Calculated properties

amorphous SiO2 with 4.1 OH per nm², reaction O-H* + AlMe2(OiPr) → O-AlMe2* + iPrOH (AlMe2(OiPr) = isopropoxodimethylaluminium) at a full inhibitor layer of acetic acid (bound by AcOH + OH* → C2H3O2* + H2O; 3.4 per nm²), less one molecule per cell,, 1.45 nm² cell, gas at 10 Pa by transition-state theory on HSE06-D3(BJ)//r2SCAN+rVV10 (remark: not checked against measurements; one patch of a glass that a learned potential made; the slab has a lower form; with estimated vibrations) -> activation energy for reaction out of the adsorbed state from the Arrhenius equation at 250 °C 0.32 eV, decadic logarithm of the rate coefficient in s⁻¹ for reaction out of the adsorbed state at 250 °C 10.0, log10 k$_{r}$ (reverse reaction, k$_{r}$ in s⁻¹) at 250 °C 4.5, E$_{a}$,des of the gaseous product at 250 °C (Arrhenius) 0.97 eV, common logarithm of k$_{des}$ in s⁻¹ for the volatile product at 250 °C 7.6, log10 of the reactive sticking coefficient at 250 °C 0.0